According to RPBE on r²SCAN+rVV10 geometries, a wurtzite AlN (0001) film sandwiched between short-circuited SrO-terminated SrVO₃(001) electrodes (8 cation planes thick, cubic perovskite SrVO3 strained to fit the film, single domain) (remark: the same calculation in HSE06 missed its lab check; an electrode reconstructed; an interface reacted; sensitive to spin; a band edge is near the Fermi level in r2SCAN+rVV10, so carriers may spill into the film) has an electron barrier (interface that the polarization points away from) of 4.07 eV, an electron barrier (interface that the polarization points toward) of 0.02 eV, a hole barrier (interface that the polarization points away from) of 0.10 eV and a hole barrier (interface that the polarization points toward) of 4.16 eV. At the LDA on r²SCAN+rVV10 geometries level, a short-circuited Au(001)/BaTiO₃(001)/Au(001) capacitor with a tetragonal P4mm film (16 cation planes thick, ending in TiO2 below and BaO above, fcc Au strained to fit the film, abrupt single-domain model, polarized toward the top interface) (remark: the same calculation in HSE06 missed its lab check; sensitive to the k-mesh; a band edge is near the Fermi level in r2SCAN+rVV10, so carriers may spill into the film) shows an electron barrier (interface that the polarization points away from) of 0.06 eV, an electron barrier (interface that the polarization points toward) of 0.19 eV, a hole barrier (interface that the polarization points away from) of 1.72 eV and a hole barrier (interface that the polarization points toward) of 1.60 eV. According to PBEsol with a finer k-mesh on r²SCAN+rVV10 geometries, a short-circuited Pt(111)/wurtzite Al₀.₆₇Sc₀.₃₃N(0001)/Pt(111) capacitor (8 cation planes thick, ordered alloy with zigzag chains of the rarer cation, at +1% biaxial strain, fcc Pt strained to fit the film, abrupt single-domain model) (remark: the same calculation in HSE06 missed its lab check) has an electron barrier (interface that the polarization points away from) of 1.46 eV, an electron barrier (interface that the polarization points toward) of 1.66 eV, a hole barrier (interface that the polarization points away from) of 1.14 eV and a hole barrier (interface that the polarization points toward) of 0.94 eV. According to PBEsol with a finer k-mesh on r²SCAN+rVV10 geometries, a wurtzite-phase AlN (0001) layer between two grounded Co (0001) contacts (8 cation planes thick, hcp Co strained to fit the film, abrupt single-domain model) (remark: the same calculation in HSE06 missed its lab check; an electrode reconstructed) has an electron barrier (interface that the polarization points away from) of 2.44 eV, an electron barrier (interface that the polarization points toward) of 2.53 eV, a hole barrier (interface that the polarization points away from) of 1.78 eV and a hole barrier (interface that the polarization points toward) of 1.69 eV. At the r²SCAN+rVV10 level, a shorted capacitor of tetragonal (P4mm) KNbO3 (001) between TiN(001) electrodes (17 cation planes thick, ending in KO, rock-salt TiN strained to fit the film, abrupt single-domain model, polarity named as it started) (remark: the same calculation in HSE06 missed its lab check; the electrode is strained by up to 6.0%; the film lost most of its polarization as it relaxed; carriers spilled into the film in r2SCAN+rVV10, so barriers and fields reflect a pinned band edge, not the interface; rough, as the potential in the film isn't linear) shows an electron barrier (interface that the polarization points away from) of -0.49 eV, an electron barrier (interface that the polarization points toward) of -0.47 eV, a hole barrier (interface that the polarization points away from) of 2.43 eV and a hole barrier (interface that the polarization points toward) of 2.41 eV. According to TASK on r²SCAN+rVV10 geometries, a shorted metal-ferroelectric-metal structure of Pca2_1 Hf₀.₅Zr₀.₅O₂(001) with Zr-terminated ZrB₂(0001) as top and bottom electrodes (8 cation layers, ordered cation arrangement, AlB₂-type ZrB₂ pseudomorphic to the film, single ferroelectric domain, abrupt junctions, P relative to centrosymmetric cubic fluorite) (remark: the same calculation in HSE06 missed its lab check; the film became distorted at an interface) has an electron barrier (interface that the polarization points away from) of 1.08 eV, an electron barrier (interface that the polarization points toward) of 0.58 eV, a hole barrier (interface that the polarization points away from) of 4.24 eV and a hole barrier (interface that the polarization points toward) of 4.75 eV. According to HSE06 band edges on the r²SCAN+rVV10 line-up, a short-circuited Al(001)/BaTiO₃(001)/Al(001) capacitor with a tetragonal P4mm film (16 cation planes thick, ending in TiO2 below and BaO above, fcc Al strained to fit the film, abrupt single-domain model, polarized toward the top interface, polarity named as it started) (remark: this method missed its lab check; the film lost most of its polarization as it relaxed; an electrode reconstructed; carriers spilled into the film in r2SCAN+rVV10, so barriers and fields reflect a pinned band edge, not the interface; rough, as the potential in the film isn't linear) has an electron barrier (interface that the polarization points away from) of 0.19 eV, an electron barrier (interface that the polarization points toward) of -0.19 eV, a hole barrier (interface that the polarization points away from) of 3.06 eV and a hole barrier (interface that the polarization points toward) of 3.44 eV. According to RPBE on r²SCAN+rVV10 geometries, a shorted metal-insulator-metal capacitor with RuAl(110) electrodes and a wurtzite AlN(0001) dielectric (film thickness 8 cation planes, CsCl-structured RuAl strained in-plane to match the film, atomically sharp interfaces, single-domain state) (remark: the same calculation in HSE06 missed its lab check; the electrode is strained by up to 6.2%; an electrode reconstructed) has an electron barrier (interface that the polarization points away from) of 2.28 eV, an electron barrier (interface that the polarization points toward) of 2.60 eV, a hole barrier (interface that the polarization points away from) of 2.07 eV and a hole barrier (interface that the polarization points toward) of 1.75 eV. According to HSE06 band edges on the r²SCAN+rVV10 line-up, a metal–ferroelectric–metal stack (P4mm PbTiO₃ (001) film, RhAl (001) electrodes with Rh termination, short-circuited) (17 cation layers, PbO-terminated, CsCl-type RhAl strained to match the film, abrupt interfaces, single domain) (remark: this method missed its lab check; the electrode is strained by up to 7.8%) has an electron barrier (interface that the polarization points away from) of 1.35 eV, an electron barrier (interface that the polarization points toward) of 1.10 eV, a hole barrier (interface that the polarization points away from) of 1.58 eV and a hole barrier (interface that the polarization points toward) of 1.84 eV. At the r²SCAN+rVV10 level, a short-circuited thin-film capacitor of (001)-oriented P4mm PbTiO₃ contacted by the RuO₂ planes of two SrRuO₃(001) electrodes (9 cation layers, PbO-terminated, cubic perovskite SrRuO₃ strained to match the film, abrupt interfaces, single domain) (remark: the same calculation in HSE06 missed its lab check; the film is so thin that its interfaces distort its middle) shows an electron barrier (interface that the polarization points away from) of 0.95 eV, an electron barrier (interface that the polarization points toward) of 0.35 eV, a hole barrier (interface that the polarization points away from) of 0.93 eV and a hole barrier (interface that the polarization points toward) of 1.53 eV. According to HSE06 band edges on the r²SCAN+rVV10 line-up, a shorted capacitor of polar (Pca21) Hf0.5Zr0.5O2 (001) on W(110) and under Mo(110) (8 cation planes thick, ordered alloy, bcc W and bcc Mo strained to fit the film, abrupt single-domain model, polarization counted from cubic fluorite, polarized toward the top interface) (remark: this method missed its lab check) has an electron barrier (interface that the polarization points away from) of 1.98 eV, an electron barrier (interface that the polarization points toward) of 1.85 eV, a hole barrier (interface that the polarization points away from) of 3.79 eV and a hole barrier (interface that the polarization points toward) of 3.92 eV. According to PBEsol with a finer k-mesh on r²SCAN+rVV10 geometries, a short-circuited Ru(0001)/Hf₀.₅Zr₀.₅O₂(111)/Ru(0001) capacitor with a polar Pca2_1 film (6 cation planes thick, ordered alloy, hcp Ru strained to fit the film, abrupt single-domain model, polarization counted from cubic fluorite, with Y in place of all the outermost cations and 1/2 O removed for each outermost cation at its top interface, polarized away from the top interface) (remark: the same calculation in HSE06 missed its lab check) has an electron barrier (interface that the polarization points away from) of 2.23 eV, an electron barrier (interface that the polarization points toward) of 1.71 eV, a hole barrier (interface that the polarization points away from) of 1.78 eV and a hole barrier (interface that the polarization points toward) of 2.30 eV. At the PBEsol on r²SCAN+rVV10 geometries level, a short-circuited Cu(110)/wurtzite AlN(0001)/Cu(110) capacitor (ferroelectric: 8 cation layers, single domain, electrodes: FCC Cu strained to the ferroelectric, interfaces: abrupt) (remark: the same calculation in HSE06 missed its lab check) shows an electron barrier (interface that the polarization points away from) of 3.21 eV, an electron barrier (interface that the polarization points toward) of 2.11 eV, a hole barrier (interface that the polarization points away from) of 0.97 eV and a hole barrier (interface that the polarization points toward) of 2.08 eV. According to RPBE on r²SCAN+rVV10 geometries, a short-circuited metal-insulator-metal stack of Mo(110), monoclinic P21/c ZrO₂(001) and Mo(110) (8 cation planes thick, clamped to the polar phase's lattice, twofold axis a along the polar phase's long axis, bcc Mo strained to fit the film, abrupt single-domain model) (remark: the same calculation in HSE06 missed its lab check) has an electron barrier (mean of both interfaces) of 0.80 eV and a hole barrier (mean of both interfaces) of 2.96 eV. According to RPBE on r²SCAN+rVV10 geometries, a short-circuited CoSi₂(111)/ZrO₂(111)/CoSi₂(111) capacitor with a ferroelectric Pca2_1 film and Si-terminated electrodes (6-cation-plane slab, CoSi₂ in the fluorite structure epitaxially strained to the slab, atomically abrupt contacts, no domain walls, zero of polarization at cubic fluorite) (remark: the same calculation in HSE06 missed its lab check) has an electron barrier (interface that the polarization points away from) of 1.18 eV, an electron barrier (interface that the polarization points toward) of 1.28 eV, a hole barrier (interface that the polarization points away from) of 2.77 eV and a hole barrier (interface that the polarization points toward) of 2.68 eV. At the HSE06 band edges on the r²SCAN+rVV10 line-up level, a short-circuited Pd(001)/BaTiO₃(001)/Pd(001) capacitor with a tetragonal P4mm film (thickness 16 cation planes, terminated by TiO₂ at the lower and BaO at the upper interface, face-centered cubic palladium strained to match the film, abrupt junctions, single domain, P spontaneously reversed to point to the top electrode) (remark: this method missed its lab check) shows an electron barrier (interface that the polarization points away from) of 0.97 eV, an electron barrier (interface that the polarization points toward) of 1.10 eV, a hole barrier (interface that the polarization points away from) of 2.37 eV and a hole barrier (interface that the polarization points toward) of 2.23 eV. At the r²SCAN+rVV10 level, a metal–ferroelectric–metal stack (P4mm BaTiO₃ (001) film, RuAl (001) electrodes with Ru termination, short-circuited) (16 cation planes thick, ending in TiO2 below and BaO above, CsCl-type RuAl strained to fit the film, abrupt single-domain model, polarized away from the top interface) (remark: the same calculation in HSE06 missed its lab check; the electrode is strained by up to 5.9%; carriers spilled into the film in r2SCAN+rVV10, so barriers and fields reflect a pinned band edge, not the interface) shows an electron barrier (interface that the polarization points away from) of -0.11 eV, an electron barrier (interface that the polarization points toward) of -0.04 eV, a hole barrier (interface that the polarization points away from) of 2.34 eV and a hole barrier (interface that the polarization points toward) of 2.27 eV. At the PBEsol on r²SCAN+rVV10 geometries level, a capacitor stack at 0 V (film: wurtzite AlN (0001), both electrodes: B-terminated ZrB₂ (0001)) (film thickness 8 cation planes, AlB₂-structured ZrB₂ strained in-plane to match the film, atomically sharp interfaces, single-domain state) (remark: the same calculation in HSE06 missed its lab check) shows an electron barrier (interface that the polarization points away from) of 1.68 eV, an electron barrier (interface that the polarization points toward) of 3.00 eV, a hole barrier (interface that the polarization points away from) of 2.59 eV and a hole barrier (interface that the polarization points toward) of 1.26 eV. At the TASK on r²SCAN+rVV10 geometries level, a shorted metal-ferroelectric-metal structure of Pca2_1 ZrO₂(111) with W-terminated WN(0001) as top and bottom electrodes (MFM stack with abrupt interfaces, single-domain FE of 6 cation layers, NiAs-type WN strained to the FE lattice, P counted from nonpolar cubic fluorite) (remark: the same calculation in HSE06 missed its lab check) shows an electron barrier (interface that the polarization points away from) of 1.51 eV, an electron barrier (interface that the polarization points toward) of 2.17 eV, a hole barrier (interface that the polarization points away from) of 3.57 eV and a hole barrier (interface that the polarization points toward) of 2.91 eV. At the LDA on r²SCAN+rVV10 geometries level, a short-circuited metal-insulator-metal stack of W(110), monoclinic P21/c ZrO₂(001) and W(110) (8 cation planes thick, clamped to the polar phase's lattice, twofold axis a along the polar phase's long axis, bcc W strained to fit the film, abrupt single-domain model) (remark: the same calculation in HSE06 missed its lab check) shows an electron barrier (mean of both interfaces) of 0.62 eV and a hole barrier (mean of both interfaces) of 2.97 eV. At the RPBE on r²SCAN+rVV10 geometries level, a shorted capacitor of polar (Pca21) Hf0.5Zr0.5O2 (001) between Si-ended CoSi2(001) electrodes (8 cation planes thick, ordered alloy, fluorite-type CoSi2 strained to fit the film, abrupt single-domain model, polarization counted from cubic fluorite) (remark: the same calculation in HSE06 missed its lab check; the electrode is strained by up to 5.1%) shows an electron barrier (interface that the polarization points away from) of 1.39 eV, an electron barrier (interface that the polarization points toward) of 1.31 eV, a hole barrier (interface that the polarization points away from) of 2.73 eV and a hole barrier (interface that the polarization points toward) of 2.82 eV. According to r²SCAN+rVV10, a short-circuited V(001)/PbTiO₃(001)/V(001) capacitor with a tetragonal P4mm film (thickness 17 cation planes, terminated by TiO₂, body-centered cubic vanadium strained to match the ferroelectric, abrupt junctions, single-domain state) (remark: the same calculation in HSE06 missed its lab check; the electrode is strained by up to 7.9%; sensitive to the k-mesh; carriers spilled into the film in r2SCAN+rVV10, so barriers and fields reflect a pinned band edge, not the interface) has an electron barrier (interface that the polarization points away from) of -0.01 eV, an electron barrier (interface that the polarization points toward) of -0.29 eV, a hole barrier (interface that the polarization points away from) of 2.00 eV and a hole barrier (interface that the polarization points toward) of 2.28 eV. At the TASK on r²SCAN+rVV10 geometries level, a short-circuited Al(111)/wurtzite Al₀.₆₇Sc₀.₃₃N(0001)/Al(111) capacitor (8 cation planes thick, ordered alloy with zigzag chains of the rarer cation, fcc Al strained to fit the film, abrupt single-domain model, with 1/3 O added for each outermost cation at its top interface, polarized away from the top interface) (remark: the same calculation in HSE06 missed its lab check; an electrode reconstructed) shows an electron barrier (interface that the polarization points away from) of 2.43 eV, an electron barrier (interface that the polarization points toward) of 1.43 eV, a hole barrier (interface that the polarization points away from) of 1.27 eV and a hole barrier (interface that the polarization points toward) of 2.27 eV. According to r²SCAN+rVV10, a short-circuited Cu(111)/wurtzite Al₀.₈₆Sc₀.₁₄N(0001)/Cu(111) capacitor (monodomain ferroelectric 8 cation layers thick, fcc Cu strained to be commensurate with it, less abundant cation ordered into zigzag chains, sharp interfaces) (remark: the same calculation in HSE06 missed its lab check) has an electron barrier (interface that the polarization points away from) of 2.04 eV, an electron barrier (interface that the polarization points toward) of 1.94 eV, a hole barrier (interface that the polarization points away from) of 1.81 eV and a hole barrier (interface that the polarization points toward) of 1.91 eV. According to PBEsol with a finer k-mesh on r²SCAN+rVV10 geometries, a shorted metal-ferroelectric-metal structure of Pca2_1 ZrO₂(001) with N-terminated MoN(0001) as top and bottom electrodes (MFM stack with abrupt interfaces, single-domain FE of 8 cation layers, NiAs-type MoN strained to the FE lattice, P counted from nonpolar cubic fluorite) (remark: the same calculation in HSE06 missed its lab check; the electrode is strained by up to 7.6%; an electrode reconstructed) has an electron barrier (interface that the polarization points away from) of 1.43 eV, an electron barrier (interface that the polarization points toward) of 2.77 eV, a hole barrier (interface that the polarization points away from) of 2.43 eV and a hole barrier (interface that the polarization points toward) of 1.09 eV. According to PBEsol on r²SCAN+rVV10 geometries, a short-circuited W(110)/Hf₀.₅Zr₀.₅O₂(001)/W(110) capacitor with a polar Pca2_1 film (8 cation planes, ordered cation sublattice, film's in-plane lattice imposed on bcc W, abrupt monodomain model, top interface with La on all outermost cation sites and a deficit of 1/2 O per such site, P (from cubic fluorite) pointing toward the bottom interface) (remark: the same calculation in HSE06 missed its lab check) has an electron barrier (interface that the polarization points away from) of 1.97 eV, an electron barrier (interface that the polarization points toward) of 1.65 eV, a hole barrier (interface that the polarization points away from) of 2.07 eV and a hole barrier (interface that the polarization points toward) of 2.39 eV. According to LDA on r²SCAN+rVV10 geometries, a short-circuited thin-film capacitor of (001)-oriented P4mm KNbO₃ contacted by the SrO planes of two SrMoO₃(001) electrodes (17 cation layers, NbO₂-terminated, cubic perovskite SrMoO₃ strained to match the film, abrupt interfaces, single domain) (remark: the same calculation in HSE06 missed its lab check; sensitive to the k-mesh; carriers spilled into the film in r2SCAN+rVV10, so barriers and fields reflect a pinned band edge, not the interface; rough, as the potential in the film isn't linear) has an electron barrier (interface that the polarization points away from) of -0.41 eV, an electron barrier (interface that the polarization points toward) of -0.42 eV, a hole barrier (interface that the polarization points away from) of 1.91 eV and a hole barrier (interface that the polarization points toward) of 1.92 eV. According to RPBE on r²SCAN+rVV10 geometries, a short-circuited Pt(001)/PbTiO₃(001)/Pt(001) capacitor with a tetragonal P4mm film (17 cation planes thick, ending in TiO2, fcc Pt strained to fit the film, abrupt single-domain model, with Nb in place of all the outermost cations at its top interface, polarized away from the top interface) (remark: the same calculation in HSE06 missed its lab check) has an electron barrier (interface that the polarization points away from) of 0.31 eV, an electron barrier (interface that the polarization points toward) of 0.42 eV, a hole barrier (interface that the polarization points away from) of 1.47 eV and a hole barrier (interface that the polarization points toward) of 1.37 eV. According to LDA on r²SCAN+rVV10 geometries, a shorted Hf₀.₅Zr₀.₅O₂ FeCAP (Pca21 phase, (001) orientation) with CoAl(110) on both sides (8 cation layers, ordered cation arrangement, CsCl-type CoAl pseudomorphic to the film, single ferroelectric domain, abrupt junctions, P relative to centrosymmetric cubic fluorite) (remark: the same calculation in HSE06 missed its lab check; the electrode is strained by up to 6.9%; sensitive to spin) has an electron barrier (interface that the polarization points away from) of 1.11 eV, an electron barrier (interface that the polarization points toward) of 1.88 eV, a hole barrier (interface that the polarization points away from) of 2.90 eV and a hole barrier (interface that the polarization points toward) of 2.13 eV. According to r²SCAN+rVV10, a short-circuited Mo(110)/Hf₀.₅Zr₀.₅O₂(001)/Mo(110) capacitor with a polar Pca2_1 film (8 cation planes thick, ordered alloy, bcc Mo strained to fit the film, abrupt single-domain model, polarization counted from cubic fluorite, with 1/2 O removed and 1/2 N added for each outermost cation at its top interface, polarized away from the top interface) (remark: the same calculation in HSE06 missed its lab check) has an electron barrier (interface that the polarization points away from) of 1.51 eV, an electron barrier (interface that the polarization points toward) of 1.43 eV, a hole barrier (interface that the polarization points away from) of 3.10 eV and a hole barrier (interface that the polarization points toward) of 3.18 eV. According to HSE06 band edges on the r²SCAN+rVV10 line-up, a capacitor stack at 0 V (film: wurtzite GaN (0001), both electrodes: Ti-terminated TiB₂ (0001)) (film thickness 8 cation planes, AlB₂-structured TiB₂ strained in-plane to match the film, atomically sharp interfaces, single-domain state) (remark: this method missed its lab check; the electrode is strained by up to 5.2%; carriers spilled into the film in r2SCAN+rVV10, so barriers and fields reflect a pinned band edge, not the interface; in GaN, electron barriers came out too high and hole barriers too low) has an electron barrier (interface that the polarization points away from) of 0.28 eV, an electron barrier (interface that the polarization points toward) of 1.35 eV, a hole barrier (interface that the polarization points away from) of 2.96 eV and a hole barrier (interface that the polarization points toward) of 1.88 eV. At the RPBE on r²SCAN+rVV10 geometries level, a short-circuited Ag(001)/BaTiO₃(001)/Ag(001) capacitor with a tetragonal P4mm film (16 cation planes thick, ending in TiO2 below and BaO above, fcc Ag strained to fit the film, abrupt single-domain model, polarized toward the top interface) (remark: the same calculation in HSE06 missed its lab check; carriers spilled into the film in r2SCAN+rVV10, so barriers and fields reflect a pinned band edge, not the interface) shows an electron barrier (interface that the polarization points away from) of -0.10 eV, an electron barrier (interface that the polarization points toward) of -0.10 eV, a hole barrier (interface that the polarization points away from) of 2.00 eV and a hole barrier (interface that the polarization points toward) of 2.01 eV.